{"compound": "one N atom replacing one O atom in amorphous Ga-Zn oxide (Ga:Zn atomic ratio 1:1)", "system": "O site, originally CN = 4 with r(O–Ga) = 1.92, 1.96 Å and r(O–Zn) = 2.00, 2.21 Å, E_C − E_F = 0, w.r.t. ½N₂ and ½O₂", "method": "HSE06", "remark": "a learned potential made the glass; not checked against measurements, and a related check on crystals missed; one site in one model", "E_f (q = +1) [eV]": 6.81, "E_f (q = -1) [eV]": 3.13}
{"compound": "gas-phase dissociative electron attachment e⁻ + P(OMe) → P⁻ + OCH3", "method": "ωB97M-V//ωB97X-D3(BJ)", "remark": "not checked against measurements", "thermodynamic threshold (T = 0 K) [eV]": 2.53}